Task: estimate the r²SCAN+rVV10 result for Si(110), with one H on each top Si atom, after replacing 7.2 H per nm² by F (1.25 nm² cell) (remark: from a provisional projection).
Answer: ⟨ICOHP⟩ of intact Si–Si back bonds, before modification, surface Si sites taking up 1 added F -5.56 eV and mean ICOHP of the intact Si–Si back bonds after modification, for surface Si bonded to 1 added F -5.73 eV